Computed values

[r2SCAN+D4] rhombohedral bismuth triselenide (space group R-3m, rhombohedral): shear modulus of elasticity = 19 GPa, Young's modulus (Y) = 47 GPa [measured: Bi2Se3 (rhombohedral, R-3m): Young's modulus = 58.6 GPa (298 K, 360 nm polycrystalline (001)-oriented film on sapphire, nanoindentation)]
[DFT-r2SCAN] Co1 Ga2 Mn3 Ti2 (space group Pn-3m, cubic): shear modulus of elasticity = 64 GPa, Young's modulus (Y) = 153 GPa